Relaxed structures from a DFT study of these cases:
- the reaction Zr* + en(g) → Zr(en)* (en = ethylenediamine) at a top Zr atom (originally bonded to 6 F) on β-ZrF4(100)
- the reaction Zr(en)* + 4 F* → Zr vacancy + ZrF4(en)(g) (en = ethylenediamine) at a top Zr atom (originally bonded to 6 F) on β-ZrF4(100)
- the reaction Zr* + 4 F* → Zr vacancy + ZrF4(g) at a top Zr atom (originally bonded to 6 F) on β-ZrF4(100)
- the reaction Zr* + 4 F* + en(g) → Zr vacancy + ZrF4(en)(g) (en = ethylenediamine) at a top Zr atom (originally bonded to 6 F) on β-ZrF4(100)
- the etch reaction ZrF4(s) + en(g) → ZrF4(en)(g) (en = ethylenediamine) of bulk ZrF4 (C2/c)
- a top Zr atom (originally bonded to 6 F) carrying 1 en (en = ethylenediamine) on β-ZrF4(100)

They can include metastable forms and reference structures, such as a clean host or a free molecule. Learned potentials proposed many of the starting structures, and made any amorphous part.

A slab (C2F128H8N2Zr32), relaxed in r2SCAN+rVV10 with the first 54 atoms held:
172
Lattice="12.5928 0 0 3.1541 12.1914 0 0 0 32.5" pbc="T T F"
F 8.293 0.229 6.013
F 3.203 1.425 6
F 3.574 6.325 6.014
F 11.076 7.521 6
F 10.513 4.226 6.604
F 6.764 6.041 6.618
F 5.794 10.322 6.604
F 14.638 12.137 6.618
F 1.495 4.386 6.896
F 9.369 10.482 6.896
F 5.878 0.895 7.079
F 13.751 6.991 7.079
F 4.005 3.724 7.285
F 11.879 9.819 7.285
Zr 4.113 1.719 7.613
Zr 2.83 5.574 7.57
Zr 11.987 7.815 7.613
Zr 10.704 11.67 7.57
F 10.845 2.102 8.087
F 6.126 8.197 8.088
F 8.74 5.354 8.188
F 4.021 11.45 8.188
F 11.486 5.972 8.32
F 6.767 12.068 8.32
F 4.787 5.819 8.4
F 12.66 11.915 8.4
Zr 11.532 0.152 8.48
Zr 10.416 4.125 8.471
Zr 6.812 6.248 8.48
Zr 5.697 10.221 8.471
F 7.436 0.999 9.049
F 2.662 2.151 9
F 2.717 7.094 9.049
F 10.536 8.247 9.001
F 0.376 1.393 9.327
F 5.309 2.244 9.284
F 8.855 3.015 9.265
F 12.305 3.808 9.312
F 6.688 4.335 9.289
F 8.249 7.488 9.327
F 13.182 8.34 9.285
F 4.135 9.111 9.265
F 7.586 9.904 9.312
F 14.561 10.431 9.289
F 2.225 4.56 9.396
F 10.1 10.656 9.396
F 10.72 0.757 10.428
Zr 7.088 2.545 10.386
Zr 1.327 2.974 10.4
F 10.132 5.055 10.414
F 6.001 6.853 10.428
Zr 2.369 8.641 10.386
Zr 9.201 9.069 10.4
F 5.413 11.15 10.414
F 1.829 1.193 11.448
F 9.709 7.288 11.448
F 6.216 0.956 11.454
F 8.643 1.649 11.493
F 3.093 3.332 11.495
F 8.027 4.06 11.451
F 13.396 4.644 11.546
F 14.099 7.055 11.46
F 3.924 7.738 11.48
F 10.96 9.432 11.501
F 13.489 9.581 11.542
F 3.307 10.152 11.463
F 8.669 10.746 11.533
F 12.278 2.463 11.562
F 5.623 3.47 11.561
F 7.566 8.557 11.564
Zr 9.382 5.39 12.337
Zr 4.662 11.49 12.347
F 12.208 0.098 12.373
Zr 10.611 1.465 12.37
F 10.287 3.488 12.394
F 7.5 6.201 12.362
Zr 5.884 7.561 12.366
F 5.574 9.583 12.373
F 5.105 5.678 12.752
F 11.39 5.68 12.773
F 6.667 11.776 12.783
F 12.959 11.783 12.752
F 2.701 5.19 13.109
F 12.487 7.88 13.133
F 10.559 11.25 13.136
F 4.609 1.782 13.171
Zr 4.293 3.815 13.173
Zr 13.403 5.988 13.172
Zr 12.182 9.908 13.167
Zr 8.679 12.074 13.161
F 1.497 0.667 13.969
F 6.919 1.228 13.987
F 9.299 1.787 13.982
F 8.583 4.333 14
F 9.39 6.742 13.968
F 4.557 7.887 13.959
F 8.378 10.115 14.016
F 3.927 10.432 14.016
F 11.809 1.883 14.083
F 2.666 2.853 14.065
F 6.21 3.63 14.08
F 13.104 4.077 14.06
F 2.155 7.323 14.06
F 7.082 7.963 14.078
F 10.573 8.909 14.082
F 14.101 9.732 14.052
F 4.864 0.156 15.104
Zr 7.813 2.717 15.11
F 4.175 4.653 15.098
F 12.661 6.315 15.117
Zr 8.855 8.391 15.128
Zr 3.116 8.852 15.145
F 12.044 10.716 15.104
Zr 0.966 2.312 15.174
F 9.584 3.259 16.058
F 4.926 9.216 16.118
F 8.3 0.963 16.247
F 2.628 1.46 16.232
F 6.071 2.174 16.199
F 8.046 6.752 16.182
F 3.514 7.077 16.24
F 9.764 10 16.221
F 0.234 0.687 16.277
F 1.918 3.886 16.265
F 10.449 7.521 16.289
F 13.917 8.368 16.264
F 12.183 3.147 16.449
F 2.743 10.384 16.437
F 7.362 4.207 16.529
F 7.482 9.151 16.477
Zr 3.357 5.143 17.036
Zr 12.382 7.234 17.044
Zr 11.222 11.233 17.023
Zr 4.497 1.117 17.054
F 5.401 5.722 17.211
F 6.754 11.451 17.207
F 4.14 3.215 17.335
F 13.256 11.494 17.27
F 11.55 5.391 17.363
F 14.106 6.064 17.356
F 11.881 9.272 17.395
F 9.381 12.149 17.405
F 10.937 1.529 17.831
Zr 10.608 3.556 17.901
Zr 7.316 5.733 17.899
Zr 6.023 9.574 17.944
Zr 15.204 11.921 18.011
F 9.272 5.326 18.184
F 4.496 10.948 18.203
F 7.057 7.649 18.443
F 8.949 2.886 18.647
F 4.606 8.417 18.637
H 13.898 9.509 18.839
F 4.398 1.154 18.928
F 3.445 5.233 18.914
F 12.52 7.383 18.937
H 2.926 9.212 18.853
F 11.3 11.356 18.932
F 0.523 0.917 19.081
N 14.802 9.894 19.111
F 11.567 3.625 19.538
F 6.84 5.001 19.565
F 6.872 10.07 19.561
H 9.826 0.421 19.713
N 10.739 0.059 19.977
H 11.244 0.822 20.42
C 14.82 10.091 20.578
H 12.756 10.657 20.701
H 3.216 10.472 20.848
C 13.735 11.097 20.894
H 14.66 9.152 21.112
H 13.77 11.406 21.939

A slab (C2F128H8N2Zr32), relaxed in r2SCAN+rVV10 with the first 54 atoms held:
172
Lattice="12.5928 0 0 3.1541 12.1914 0 0 0 32.5" pbc="T T F"
F 8.293 0.229 6.013
F 3.203 1.425 6
F 3.574 6.325 6.014
F 11.076 7.521 6
F 10.513 4.226 6.604
F 6.764 6.041 6.618
F 5.794 10.322 6.604
F 14.638 12.137 6.618
F 1.495 4.386 6.896
F 9.369 10.482 6.896
F 5.878 0.895 7.079
F 13.751 6.991 7.079
F 4.005 3.724 7.285
F 11.879 9.819 7.285
Zr 4.113 1.719 7.613
Zr 2.83 5.574 7.57
Zr 11.987 7.815 7.613
Zr 10.704 11.67 7.57
F 10.845 2.102 8.087
F 6.126 8.197 8.088
F 8.74 5.354 8.188
F 4.021 11.45 8.188
F 11.486 5.972 8.32
F 6.767 12.068 8.32
F 4.787 5.819 8.4
F 12.66 11.915 8.4
Zr 11.532 0.152 8.48
Zr 10.416 4.125 8.471
Zr 6.812 6.248 8.48
Zr 5.697 10.221 8.471
F 7.436 0.999 9.049
F 2.662 2.151 9
F 2.717 7.094 9.049
F 10.536 8.247 9.001
F 0.376 1.393 9.327
F 5.309 2.244 9.284
F 8.855 3.015 9.265
F 12.305 3.808 9.312
F 6.688 4.335 9.289
F 8.249 7.488 9.327
F 13.182 8.34 9.285
F 4.135 9.111 9.265
F 7.586 9.904 9.312
F 14.561 10.431 9.289
F 2.225 4.56 9.396
F 10.1 10.656 9.396
F 10.72 0.757 10.428
Zr 7.088 2.545 10.386
Zr 1.327 2.974 10.4
F 10.132 5.055 10.414
F 6.001 6.853 10.428
Zr 2.369 8.641 10.386
Zr 9.201 9.069 10.4
F 5.413 11.15 10.414
F 6.184 0.955 11.432
F 14.086 7.055 11.445
F 9.72 7.283 11.444
F 1.836 1.201 11.458
F 8.634 1.638 11.503
F 3.111 3.346 11.475
F 8.03 4.046 11.475
F 3.921 7.732 11.484
F 10.954 9.452 11.499
F 13.485 9.591 11.535
F 3.312 10.145 11.454
F 8.666 10.746 11.534
F 12.278 2.459 11.562
F 5.626 3.46 11.567
F 13.404 4.636 11.554
F 7.582 8.542 11.571
F 12.209 0.087 12.344
Zr 9.388 5.39 12.342
F 5.591 9.579 12.345
Zr 4.663 11.483 12.34
Zr 10.611 1.462 12.368
F 10.29 3.483 12.384
F 7.502 6.186 12.368
Zr 5.883 7.559 12.369
F 5.103 5.678 12.757
F 11.391 5.676 12.776
F 6.667 11.784 12.8
F 12.954 11.796 12.777
F 2.709 5.213 13.11
F 12.465 7.884 13.117
Zr 8.685 12.08 13.148
F 4.595 1.788 13.22
Zr 4.285 3.819 13.167
Zr 13.405 6 13.171
Zr 12.181 9.909 13.17
F 10.56 11.271 13.163
F 6.932 1.304 13.885
F 1.475 0.632 13.983
F 9.337 1.818 14.023
F 2.595 2.874 13.974
F 9.393 6.748 13.959
F 2.158 7.365 14.007
F 4.568 7.89 13.965
F 10.541 8.926 14.044
F 14.097 9.741 14.023
F 8.356 10.116 14.004
F 3.944 10.399 13.975
F 11.831 1.838 14.068
F 6.218 3.674 14.071
F 13.092 4.108 14.072
F 8.658 4.325 14.065
F 7.082 7.949 14.076
F 4.997 0.136 15.12
Zr 0.973 2.307 15.145
Zr 7.794 2.716 15.095
F 4.135 4.581 15.118
F 12.709 6.364 15.115
Zr 8.855 8.404 15.114
Zr 3.1 8.856 15.142
F 12.036 10.638 15.129
F 8.18 0.873 16.149
F 2.768 1.484 16.055
F 4.869 9.21 16.148
F 6.071 2.177 16.198
F 8.089 6.748 16.175
F 3.474 7.023 16.188
F 9.726 10.03 16.242
F 2.732 10.546 16.245
F 9.44 3.081 16.344
F 12.078 3.146 16.282
F 1.884 3.828 16.337
F 10.481 7.589 16.252
F 13.943 8.411 16.278
F 0.421 0.795 16.463
F 7.298 4.255 16.46
F 7.448 9.111 16.456
Zr 4.501 1.088 17.038
Zr 3.336 5.128 17.057
Zr 12.393 7.271 17.06
Zr 11.212 11.217 17.053
F 6.757 11.428 17.091
F 11.483 5.415 17.188
F 5.37 5.762 17.236
F 13.232 11.629 17.194
F 4.164 3.204 17.365
F 14.084 6.069 17.396
F 11.894 9.293 17.448
F 9.354 12.175 17.546
F 11.096 1.544 17.939
Zr 10.755 3.593 17.92
Zr 7.307 5.747 17.864
Zr 6.021 9.556 17.943
Zr 15.165 11.792 18
F 9.238 5.202 18.123
F 4.525 10.989 18.164
F 7.152 7.648 18.479
F 4.698 8.371 18.647
F 14.792 10.063 18.765
F 3.967 1.104 18.869
F 3.413 5.171 18.934
F 12.225 7.207 18.939
F 11.357 11.432 18.947
F 12.308 3.668 19.075
H 0.572 1.945 19.21
H 1.735 0.786 19.261
F 9.595 3.026 19.349
N 0.743 0.958 19.416
F 6.851 4.858 19.462
F 6.872 10.173 19.524
H 9.901 0.273 19.836
N 14.004 12.157 20.04
H 13.919 11.224 20.433
H 11.21 1.903 20.733
C 0.413 0.73 20.843
C 11.509 0.888 20.991
H 3.883 11.908 21.104
H 0.946 1.43 21.491
H 11.195 0.696 22.02

A slab (C2F128H8N2Zr32), relaxed in r2SCAN+rVV10 with the first 54 atoms held:
172
Lattice="12.5928 0 0 3.1541 12.1914 0 0 0 32.5" pbc="T T F"
F 8.293 0.229 6.013
F 3.203 1.425 6
F 3.574 6.325 6.014
F 11.076 7.521 6
F 10.513 4.226 6.604
F 6.764 6.041 6.618
F 5.794 10.322 6.604
F 14.638 12.137 6.618
F 1.495 4.386 6.896
F 9.369 10.482 6.896
F 5.878 0.895 7.079
F 13.751 6.991 7.079
F 4.005 3.724 7.285
F 11.879 9.819 7.285
Zr 4.113 1.719 7.613
Zr 2.83 5.574 7.57
Zr 11.987 7.815 7.613
Zr 10.704 11.67 7.57
F 10.845 2.102 8.087
F 6.126 8.197 8.088
F 8.74 5.354 8.188
F 4.021 11.45 8.188
F 11.486 5.972 8.32
F 6.767 12.068 8.32
F 4.787 5.819 8.4
F 12.66 11.915 8.4
Zr 11.532 0.152 8.48
Zr 10.416 4.125 8.471
Zr 6.812 6.248 8.48
Zr 5.697 10.221 8.471
F 7.436 0.999 9.049
F 2.662 2.151 9
F 2.717 7.094 9.049
F 10.536 8.247 9.001
F 0.376 1.393 9.327
F 5.309 2.244 9.284
F 8.855 3.015 9.265
F 12.305 3.808 9.312
F 6.688 4.335 9.289
F 8.249 7.488 9.327
F 13.182 8.34 9.285
F 4.135 9.111 9.265
F 7.586 9.904 9.312
F 14.561 10.431 9.289
F 2.225 4.56 9.396
F 10.1 10.656 9.396
F 10.72 0.757 10.428
Zr 7.088 2.545 10.386
Zr 1.327 2.974 10.4
F 10.132 5.055 10.414
F 6.001 6.853 10.428
Zr 2.369 8.641 10.386
Zr 9.201 9.069 10.4
F 5.413 11.15 10.414
F 6.2 0.95 11.432
F 9.717 7.286 11.444
F 1.83 1.194 11.453
F 8.637 1.644 11.494
F 3.092 3.332 11.501
F 8.027 4.056 11.463
F 13.396 4.642 11.546
F 14.097 7.053 11.452
F 3.926 7.738 11.48
F 10.95 9.445 11.511
F 13.482 9.588 11.532
F 3.309 10.148 11.458
F 8.671 10.746 11.534
F 12.278 2.463 11.559
F 5.622 3.464 11.564
F 7.574 8.551 11.571
Zr 9.386 5.393 12.337
Zr 4.663 11.482 12.344
F 12.212 0.095 12.357
Zr 10.612 1.466 12.366
F 10.286 3.487 12.381
F 7.501 6.197 12.369
Zr 5.882 7.56 12.373
F 5.582 9.582 12.37
F 5.098 5.678 12.749
F 11.389 5.67 12.78
F 6.67 11.777 12.792
F 12.957 11.791 12.752
F 2.701 5.186 13.115
F 12.474 7.88 13.114
Zr 8.688 12.083 13.149
F 4.605 1.785 13.179
Zr 4.29 3.817 13.178
Zr 13.403 5.989 13.172
Zr 12.189 9.912 13.169
F 10.562 11.264 13.164
F 6.926 1.289 13.913
F 1.499 0.647 13.977
F 9.321 1.813 13.993
F 8.624 4.35 14.029
F 9.4 6.767 13.961
F 2.161 7.337 14.02
F 4.558 7.887 13.96
F 14.097 9.727 14.025
F 8.376 10.109 14.008
F 3.914 10.424 13.997
F 11.825 1.859 14.069
F 2.668 2.845 14.083
F 6.214 3.676 14.073
F 13.124 4.07 14.065
F 7.084 7.947 14.091
F 10.589 8.934 14.103
F 4.932 0.151 15.105
Zr 7.808 2.736 15.098
F 4.152 4.636 15.116
F 12.675 6.324 15.102
Zr 8.863 8.405 15.124
Zr 3.093 8.852 15.149
F 12.083 10.731 15.116
Zr 0.969 2.28 15.168
F 4.905 9.237 16.087
F 8.226 0.951 16.173
F 2.664 1.412 16.212
F 6.056 2.187 16.165
F 9.528 3.2 16.174
F 8.101 6.736 16.212
F 3.494 7.044 16.217
F 13.929 8.335 16.234
F 9.752 10.06 16.231
F 0.247 0.727 16.344
F 12.096 3.153 16.339
F 1.885 3.826 16.34
F 10.453 7.596 16.294
F 15.243 10.434 16.366
F 7.314 4.227 16.514
F 7.474 9.105 16.472
Zr 4.518 1.104 17.047
Zr 3.335 5.134 17.048
Zr 11.242 11.25 17.022
Zr 12.373 7.248 17.051
F 11.443 5.404 17.199
F 5.38 5.745 17.25
F 6.895 11.401 17.186
F 4.152 3.209 17.33
F 11.967 9.322 17.343
F 13.266 11.842 17.26
F 14.068 6.046 17.393
F 6.267 0.026 17.496
Zr 10.736 3.535 17.919
Zr 7.308 5.742 17.897
Zr 5.992 9.559 17.908
F 4.563 11.089 17.938
Zr 15.184 11.797 18.084
F 9.198 5.097 18.236
F 11.738 1.731 18.317
F 7.091 7.667 18.484
F 4.597 8.422 18.542
F 9.285 2.498 18.701
F 4.181 1.145 18.912
F 3.405 5.156 18.927
F 12.236 7.268 18.928
F 11.317 11.275 18.926
F 14.876 10.127 18.966
F 6.802 4.956 19.534
H 9.813 0.704 19.575
F 11.563 4.065 19.552
F 6.55 10.204 19.616
N 10.558 0.091 19.902
H 0.96 1.232 19.892
N 0.71 0.25 19.992
H 4.741 11.924 20.013
H 13.274 11.397 20.138
H 11.301 1.765 20.903
C 11.2 0.693 21.086
C 12.562 0.065 21.261
H 3.033 11.182 21.429
H 10.592 0.564 21.984
H 0.503 0.506 22.105
